Computed values

With VASP (PBEsol, Makov-Payne), we obtain for HfO2 with 4-fold coordinated nitrogen next to niobium and silicon for Δμ(O) = −3.35 eV a depth of the first electron of 0.570 eV, an optical depth of the first electron of 1.25 eV, a correlation energy U of 0.346 eV and a binding energy of 0.926 eV.